Computed values

LDA predicts that RbHBrI (Pm) (keeping the CsHBrI lattice) has a mean electronic dielectric constant ε∞ of 2.679 and an isotropically averaged refractive index n(λ → ∞) of 1.637.
HSE06 predicts that hafnium tantalum silicide (HfTaSi) (P4/nmm) has a density of states within about 0.2 eV of the Fermi energy of 0.313 states/eV per atom.
PBEsol gives the Nb-Rh compound Nb3Rh (Pm-3n) a bulk modulus B of 220 GPa.
r2SCAN gives Sr2SeS2 (C2/m) a mean Sr-site bond distance (CN = 9) of 3.217 Å.